First-principles data

[r²SCAN] orthorhombic GaSTeTl (No. 69), P = 1 GPa: lattice constant a = 7.176 Å, lattice constant b = 10.07 Å, lattice constant c = 11.46 Å, density = 6.955 g/cm³, mean distance to the nearest neighbour = 2.825 Å, mean distance from the Tl site to its 4 nearest neighbours = 2.774 Å